Calculated properties

HSE06 on r2SCAN+rVV10 geometries run on polar orthorhombic (Pca21) HfO2 with La on 12.5% of the cation sites and compensating vacancies on 3.12% of the O sites, (001) film at +2% biaxial strain, one quasi-random Hf28La4O62 cell, uniform polarization reversal with oxygen crossing the cation planes, through Pbcm (remark: not checked against measurements; the polar phase is strongly distorted; includes an atom's hop to another site) finished: switching barrier = 198.2 meV per formula unit
HSE06 run on diamond cubic Si, bismuth–bismuth complex (Bi_Si–Bi_Si), total spin moment of 1 μB in the +1 charge state and 0 μB in the 0 charge state (remark: one charge is never the lowest (negative U); it has rearranged away from the named sites; the pair isn't bound at some charges; one vibration describes it poorly; such barriers missed their lab check, and real ones can be far lower) finished: classical capture barrier from the configuration-coordinate curves (hole capture at charge 0) = 1.35 eV
HSE06 run on rutile SnO2 (space group P4_2/mnm, No. 136), aluminum–niobium complex (Al_Sn–Nb_Sn), charge +1, spin 1/2, about Cs symmetry, nucleus: Al with 6 O at 1.90 to 2.17 Å, part of the defect, 2.03 Å from the atom with the most spin (remark: the isotropic part lacks core polarization) finished: isotropic ²⁷Al hyperfine coupling a = -17.0 MHz, axial ²⁷Al hyperfine coupling b (A∥ = a + 2b) = 0.99 MHz
r²SCAN run on a-InGaZnO (In:Ga:Zn = 3:2:1), Zn atom (with a share of the trapped electrons; neighbours O at 1.94, 2.04 and 2.21 Å; nearest metal Ga at 2.51 Å; 1.56 Å from the defect) at an O vacancy (charge 0; the missing O was bonded to 1 Ga and 3 Zn; nearest metals Zn at 1.6 Å, Ga at 1.7 Å, Zn at 2.3 Å, Zn at 2.5 Å and In at 3.2 Å) (remark: not checked against measurements; a learned potential made the glass; with the core hole its sign may differ) finished: initial-state Zn 1s binding-energy shift (relative to its element's mean in the defect-free film) = 0.61 eV, initial-state Zn 1s binding-energy shift (relative to the same atom without the defect) = 1.11 eV
HSE06 ΔSCF on r2SCAN geometries run on molybdenite (MoS2) (space group P6_3/mmc, No. 194), vacancy–hydrogen complex (V_Mo–H_i), 2H polytype, at the measured lattice, charge -3, atom: Mo with 6 S at 2.35 to 2.41 Å, 3.2 Å from the defect (remark: such values missed their lab check, which had only other elements; an unsure alignment) finished: core-level Mo 3d binding-energy shift (relative to the perfect crystal) = -1.54 eV
HSE06 run on oxygen interstitial close to the amorphous HfO2/amorphous InGaZnO4 interface, 0.8 Å into the amorphous HfO2 layer from interface #2, charge-0 geometry bonded to 1 Hf + 1 In + 1 O, charge--2 geometry bonded to 3 Hf + 1 In (remark: one site in one model; a metastable level; not converged with the cell's size; this method missed its lab check; includes rebonding) finished: vertical level above valence band of amorphous InGaZnO4 (charge -2 to -1) = 0.59 eV, relaxation energy after the vertical transition (charge -2 to -1) = 1.43 eV, mass-weighted displacement ΔQ between the charge states (-1/-2) = 8.5 amu^½ Å
r2SCAN ΔSCF on r2SCAN+rVV10 geometries run on α-cristobalite SiO2 (101) with silanol number αOH = 4.9 nm⁻² (single silanols), C atom (in C10H10LaO3; bonded to H, O and 2 C; one of 2 alike) of the adsorbed product of the step O-La(C5H5)2* + O3 → O-La(C5H5)(C5H5O3)* (earlier: LaCp3 binds at O-H and loses Cp as CpH), coverage = 0.61/nm2 (remark: not checked against measurements; the product may have lower forms) finished: initial-state part of the C 1s shift (relative to C bonded to H, 2 C and La in gaseous LaCp3) = 1.90 eV
r²SCAN run on wurtzite AlN with Fe on 8.33% of the cation sites, stress-free, one quasi-random Al44Fe4N48 cell, single domain (remark: not checked against measurements) finished: elastic constant C11 = 390 GPa, elastic constant C12 = 139 GPa, elastic constant C13 = 110 GPa, elastic constant C33 = 369 GPa, elastic constant C44 = 116 GPa
LDA run on polar orthorhombic (Pca21) HfO2 with Ce on 12.5% of the cation sites, (001) film at -2% biaxial strain, one quasi-random Hf28Ce4O64 cell, uniform polarization reversal with the polar and spacer layers swapping roles (remark: not checked against measurements) finished: switching barrier = 45.7 meV per formula unit, energy of the reversed state relative to the start, with the dopants left in place = 8.3 meV per formula unit, spontaneous polarization (half the charge switched along c) = 54.6 μC/cm²
TASK on r2SCAN+rVV10 geometries run on a shorted capacitor of tetragonal (P4mm) PbZr0.5Ti0.5O3 (001) between TiC(001) electrodes, 17 cation planes thick, ending in PbO, ordered alloy, rock-salt TiC strained to fit the film, abrupt single-domain model (remark: not checked against measurements; the electrode is strained by up to 7.7%; a band edge is near the Fermi level in r2SCAN+rVV10, so carriers may spill into the film) finished: out-of-plane electric field in the film (negative if it opposes the polarization) = -5.1 MV/cm
r²SCAN run on ordered Hf0.5Zr0.5O2 (space group Pc, No. 7), aluminum–silicon complex (Al_Hf–Si_Hf), polar o-phase, (001) planes stacked Hf/Zr/Hf/Zr, q = -1 (remark: such values missed their lab check) finished: initial-state O 1s binding-energy shift from the perfect crystal (one atom 2.8 Å from the defect's centre, the highest in value of 3 sorts there) = 0.16 eV, initial-state O 1s binding-energy shift from the perfect crystal (one atom 3.2 Å from the defect's centre) = -0.38 eV, initial-state O 1s binding-energy shift from the perfect crystal (one atom 3.4 Å from the defect's centre) = -0.16 eV, initial-state O 1s binding-energy shift from the perfect crystal (one atom 3.5 Å from the defect's centre) = -0.55 eV, initial-state O 1s binding-energy shift from the perfect crystal (one atom 4.4 Å from the defect's centre) = -0.73 eV, initial-state O 1s binding-energy shift from the perfect crystal (one atom 4.8 Å from the defect's centre) = -0.67 eV
HSE06 run on bixbyite Y2O3, fluorine–hafnium complex (F_O–Hf_Y), charge -1, spin 1/2, on the Y site with 6 O at a mean 2.28 Å, about C1 symmetry, nucleus: O with 4 Y at 2.22 to 2.30 Å, 4.07 Å from the atom with the most spin finished: isotropic ¹⁷O hyperfine coupling a = -17.3 MHz, axial ¹⁷O hyperfine coupling b (A∥ = a + 2b) = -3.78 MHz, quadrupole coupling eQVzz/h of ¹⁷O = 0.93 MHz, field-gradient asymmetry η = 0.79, net spin on the atom (in its Voronoi cell) = 0.070 electrons, net s spin on the atom (in its PAW sphere) = 0.002 electrons
HSE06 on r2SCAN geometries run on amorphous In-Zn mixed oxide with a molar In-to-Zn ratio of 5:1, In atom (bonded to 5 O; to 6 O without the defect; 2.45 Å from the defect) at an O vacancy (charge 0; the missing O was bonded to 3 In; nearest metals In at 1.8 Å, In at 1.9 Å, In at 2.4 Å, Zn at 3.0 Å and In at 3.8 Å) (remark: such values missed their lab check, which had only other elements; a learned potential made the glass; the sign means little, as η is near 1) finished: quadrupole coupling C_Q of ¹¹⁵In = -258 MHz
ωB97M-V/SMD//B3LYP-D4 run on the aqueous cleavage of the Si-C bond of SiF3-CH2CH2SiH3 (a cluster model of SiC or SiCO) by OH⁻, 3 further explicit waters, etchant at 1 mol/L, an alternative to the lowest path found, associative path (remark: this method missed its lab check; rough, as a constrained structure stands in for a saddle) finished: Gibbs energy barrier at 25 °C (largest rise from the reactants or any minimum reached first) = 147.7 kJ/mol
rev-vdW-DF2 run on a parallel bilayer of WSi2N4 in AbBcBbA BcCaCcB stacking, under a vertical pressure of 8 GPa, sites lettered from the bottom, anions in capitals (remark: not checked against measurements) finished: valence band maximum relative to the vacuum above = -4.775 eV, conduction band minimum relative to the vacuum above = -3.207 eV
ωB97M-V/SMD//B3LYP-D4 run on the aqueous cleavage of the Si-N bond of SiF2-NH in the ring SiF2NH(SiH2NH)3 (a cluster model of silicon nitride) by HF with H3O⁺, 3 further explicit waters, etchant at 1 mol/L, its parts already together, associative path (remark: this method missed its lab check; no saddle was found, so a constrained structure stands in for it) finished: electronic energy of the third transition state relative to the separated reactants (Si-N breaks) = -71.1 kJ/mol
ωB97X-D3(BJ) run on gaseous Mo((CH3)3CNH)((CH3)3CN)(N(CH3)2)2(SiH3) finished: dipole moment = 2.54 D
LAK on r2SCAN geometries run on a-InGaZnO (In:Ga:Zn = 2:3:1), Ga atom (neighbours O at 1.92, 1.93 and 2.04 Å; H at 1.54 Å; nearest metal Ga at 3.15 Å; 1.54 Å from the defect) at an O vacancy with one H 2.3 Å away (charge 0; as H on metal; the missing O was bonded to 2 Ga and 1 Zn; the metals nearest to the vacant site are Ga at 1.6 Å, Zn at 2.6 Å, Ga at 2.9 Å, Zn at 3.4 Å and Ga at 3.4 Å) (remark: a learned potential made the glass; this form is never the stable one in HSE06) finished: net s spin on the atom (in its PAW sphere) = 0.007 electrons, net p spin on the atom (in its PAW sphere) = 0.007 electrons, net d spin on the atom (in its PAW sphere) = 0.002 electrons
HSE06 run on 4H-SiC, sulfur–titanium complex (S_C–Ti_Si), 4H polytype, charge 0, spin 1, on the quasi-cubic site of C and the quasi-cubic site of Si, about C3v symmetry, nucleus: C with 4 Si at 1.86 to 1.89 Å, 5.31 Å from the atom with the most spin, mean of 3 alike finished: isotropic ¹³C hyperfine coupling a = 3.75 MHz, axial ¹³C hyperfine coupling b (A∥ = a + 2b) = 0.39 MHz, net spin on the atom (in its Voronoi cell) = 0.008 electrons, net s spin on the atom (in its PAW sphere) = 0.001 electrons, net p spin on the atom (in its PAW sphere) = 0.003 electrons
transition-state theory on r2SCAN+rVV10 run on Ta(110) surface, no adsorbates or surface termination groups, reaction OH* → O* + H* (ligand's decomposition on a metal; following H2O → OH* + H), cell cross-section 1.23 nm² parallel to the surface (remark: not checked against measurements) finished: log10 of the rate constant of crossing the barrier in s⁻¹ (100 °C) = 5.1, log10 of the rate constant of crossing the barrier in s⁻¹ (200 °C) = 6.8, log10 of the rate constant of crossing the barrier in s⁻¹ (300 °C) = 8.0, log10 of the rate constant of crossing the barrier in s⁻¹ (400 °C) = 8.7
HSE06 ΔSCF on r2SCAN+rVV10 geometries run on a-HfO2 with F coverage of 6.7 nm⁻², As atom (bonded to 3 H, and to Hf of the surface) of intact adsorbed AsH3, coverage = 0.84/nm2 (remark: not checked against measurements; one small patch, and a learned potential made the glass; the surface is metastable, as it has a lower form; a bond of the surface opens) finished: core-level As 3d5/2 binding-energy shift (relative to As bonded to 3 H in gaseous AsH3) = 0.16 eV
optB88-vdW//rev-vdW-DF2 run on the reaction CHC* → C2* + H* on Mo/Si-terminated tetragonal MoSi2(110) (remark: not checked against measurements) finished: reaction energy (each species adsorbed separately) = 0.19 eV
HISS run on hexagonal La2O3 (space group P-3m1), Sb on La's site, net spin 1 μB at charge +1 and 0 μB at charge 0 (remark: one charge is never the lowest (negative U); this method missed its lab check) finished: transition level above valence band (+1/0) = 2.38 eV, transition level below conduction band (+1/0) = 3.51 eV
optB88-vdW//rev-vdW-DF2 run on the reaction cyclo[C(CO)CHCHCHCH]* → cyclo[C(CO)CCHCHCH]* + H* on Pt(111) (remark: not checked against measurements) finished: reaction energy (each species adsorbed separately) = 0.66 eV
r2SCAN+rVV10 run on bare InAs (110) substrate, surface In atom (bonded to 3 As, and to Cl of the adsorbate; 0.3 Å below the adsorbate-free surface's top heavy atom) beside the adsorbed product of the step HfCl4 → HfCl3* + Cl*, coverage = 0.64/nm2 (remark: the product may have lower forms) finished: shortest bond length In-As = 2.61 Å, longest bond length In-As = 2.77 Å, bond length In-Cl (to the adsorbate) = 2.39 Å
rev-vdW-DF2 run on SiH3SiH2SiH2 on the mixed silicon/titanium-terminated Ti5Si3 (0001) surface (remark: this method missed its lab check; the program warned about an electronic state; an adsorbate has partly split; some starts fell apart, so it may be short-lived) finished: formation energy (against SiH4(g) and H2(g)) = -3.10 eV
GGA-PBEsol run on polar orthorhombic (Pca21) Hf0.5Zr0.5O2 with Ba on 3.12% of the cation sites and compensating vacancies on 1.56% of the O sites, (111) film at -3% biaxial strain, one quasi-random Zr16Hf15BaO63 cell, lowest unconstrained path found for polarization reversal in 32 formula units (remark: not checked against measurements) finished: switching barrier = 21.1 meV per formula unit
r2SCAN+rVV10 with HSE06 band edges run on ordered AlSb0.5As0.5 (space group P-4m2, No. 115), interstitial phosphorus atom, ordered alloy (remark: a lower state may be missing; spin-orbit coupling matters here, and is left out) finished: transition level above valence band (+1/0) = 0.40 eV, transition level below conduction band (+1/0) = 0.93 eV, transition level above valence band (0/-1) = 0.78 eV, transition level below conduction band (0/-1) = 0.55 eV
r2SCAN+rVV10 run on (001)-cut slab of alpha-PbO2-type GeO2 (Pbcn) with 8 cationic layers and vacuum on both sides, indices in the a, b, c = 4.3, 5.3, 4.8 Å setting, adsorbate-free (remark: not checked against measurements) finished: surface stress along the cell's 4.30 Å edge (positive if tensile) = -0.88 N/m, surface stress perpendicular to the cell's 4.30 Å edge (positive if tensile) = -5.73 N/m
r²SCAN run on W impurity at the Sigma 3 (111) symmetric tilt boundary about [1-10] in bcc Mo, Mo substitutional site, 3.8 Å off the boundary plane, 1 solute/0.69 nm² (remark: this method missed its lab check) finished: segregation energy from a substitutional site in bulk Mo (negative if bound) = 0.03 eV
PBE0-D3(BJ)//ωB97X-D3(BJ) run on cleavage of the Pt(CO)3–pyridine dative bond in gas-phase Pt(CO)3(py), giving Pt(CO)3 + pyridine, py: pyridine (remark: not checked against measurements) finished: bond dissociation energy at 0 K = 0.35 eV
binary-encounter-Bethe (BEB) theory on G0W0 levels//ωB97X-D3(BJ) run on gaseous AlMe2(nBu), name: butyldimethylaluminium (remark: not checked against measurements) finished: electron-impact ionization rate coefficient (Maxwellian electrons, kT = 2 eV) = 5.3e-16 m³/s, electron-impact ionization rate coefficient (Maxwellian electrons, kT = 3 eV) = 4.5e-15 m³/s, electron-impact ionization rate coefficient (Maxwellian electrons, kT = 5 eV) = 3e-14 m³/s, electron-impact ionization rate coefficient (Maxwellian electrons, kT = 10 eV) = 1.6e-13 m³/s